DFT results

MoRuSi in P-6m2 (on the lattice of MoRuGe) was studied in r²SCAN, where its θ_D from elastic constants equals 415.2 K. Within optB88-vdW, ordered Hf0.5Zr0.25Ti0.25Se2 in #3 ((100) in-plane biaxial strain of -1.6%) is found to have a calculated E_g of 0.0 eV. Within PBEsol, ordered Ba1.5Sr0.5PbO3 in #164 is found to have a calculated E_g of 2.3 eV. Ni6InO8 in #225 was studied in PBEsol, where its formation energy per atom equals -1.0 eV per atom. HgCu8 in #139 was studied in r²SCAN+SOC, where its volume per atom equals 12 Å³/atom. Within HSE03, NiPd2Fe in #123 ((001) in-plane biaxial strain of +2%) is found to have a calculated E_g of 0.0 eV. Within PET-OMat-S (machine-learned potential), Zr2PtNi in #11 is found to have a formation energy per atom of -0.8 eV per atom. Within PBEsol, RbPH in #1 (remark: without LO-TO splitting) is found to have a highest-frequency Γ mode without LO–TO splitting of 2091 cm⁻¹. Within DD-r²SCANH, Li9BiSb2 in #71 ((001) in-plane biaxial strain of -0.75%) (remark: doubtful: the step to a band edge, which was taken from another method's bands, may not hold here) is found to have a calculated E_g of 1.4 eV. Within PBEsol, SrCaCu4O4 in I-4m2 (+2.25% shear strain between [100] and [001]) is found to have a calculated E_g of 1.5 eV. Within PBEsol, Sr2Ag2PtO2Se2 in #139 is found to have a density of states N(E) averaged over approximately E_F ± 0.2 eV of 0.382 states/eV per atom. Within PET-OMat-S (machine-learned potential), MnCo2Al in #225 ((001) in-plane biaxial strain of -0.75%) is found to have a volume per atom of 11 Å³/atom.